Si(100)-(2×1), with one H on each dimer atom, after adsorbing 5.1 HF per nm², 1.18 nm² cell / r²SCAN+rVV10 (remark: a rebuilt layer, which a real surface needn't reach; from a provisional projection) / mean ICOHP of the intact back bonds to Si before the modification (lifted surface Si bonded to 2 H of the added atoms) -5.06 eV / mean ICOHP of the intact back bonds to Si after the modification (lifted surface Si bonded to 2 H of the added atoms) -5.58 eV
structurally rearranged NH₂- and NH-functionalized amorphous Si₃N₄ that has adsorbed 6.9 HF molecules per square nanometer, 1.16 nm² cell / r²SCAN+rVV10 (remark: a rebuilt layer, which a real surface needn't reach; from a provisional projection; one patch of a glass that a learned potential made) / mean ICOHP of the intact back bonds to Si before the modification (surface N bonded to 1 H of the added atoms) -7.94 eV / mean ICOHP of the intact back bonds to Si after the modification (surface N bonded to 1 H of the added atoms) -8.40 eV